- short-circuited Ru(0001)/Hf₀.₅Zr₀.₅O₂(111)/Ru(0001) capacitor with a polar Pca2_1 film, 6 cation planes thick, ordered alloy, hcp Ru strained to fit the film, abrupt single-domain model, polarization counted from cubic fluorite, with Ge in place of all the outermost cations at its top interface, polarized away from the top interface, at the interface that the polarization points toward: r2SCAN+rVV10 (remark: not checked against measurements) areal density of contacts from the film's O to the electrode's Ru 6.6 per nm², shortest length of contacts from the film's O to the electrode's Ru 2.05 Å, mean length of contacts from the film's O to the electrode's Ru 2.09 Å, areal density of contacts from the film's Zr to the electrode's Ru 17.7 per nm², shortest length of contacts from the film's Zr to the electrode's Ru 2.99 Å, mean length of contacts from the film's Zr to the electrode's Ru 3.43 Å
- short-circuited Ru(0001)/HfO₂(111)/Ru(0001) capacitor with a polar Pca2_1 film, 6 cation planes thick, hcp Ru strained to fit the film, abrupt single-domain model, polarization counted from cubic fluorite, with 1/2 O removed for each outermost cation at its top interface, polarized away from the top interface, at the interface that the polarization points toward: r2SCAN+rVV10 (remark: not checked against measurements) areal density of contacts from the film's O to the electrode's Ru 6.7 per nm², shortest length of contacts from the film's O to the electrode's Ru 2.05 Å, mean length of contacts from the film's O to the electrode's Ru 2.10 Å, areal density of contacts from the film's Hf to the electrode's Ru 31.2 per nm², shortest length of contacts from the film's Hf to the electrode's Ru 2.96 Å, mean length of contacts from the film's Hf to the electrode's Ru 3.34 Å
- RuAl(110)/FE-Hf₀.₅Zr₀.₅O₂(001) (Pca2_1)/RuAl(110) junction at zero bias (short circuit), 8 cation planes thick, ordered alloy, CsCl-type RuAl strained to fit the film, abrupt single-domain model, polarization counted from cubic fluorite, with 1/2 H added for each outermost cation at its top interface, polarized away from the top interface, at the interface that the polarization points away from: r2SCAN+rVV10 (remark: not checked against measurements) areal density of contacts from the film's O to the electrode's Ru 11.4 per nm², shortest length of contacts from the film's O to the electrode's Ru 2.14 Å, mean length of contacts from the film's O to the electrode's Ru 2.25 Å, areal density of contacts from the film's Zr to the electrode's Ru 6.3 per nm², shortest length of contacts from the film's Zr to the electrode's Ru 2.71 Å, mean length of contacts from the film's Zr to the electrode's Ru 3.25 Å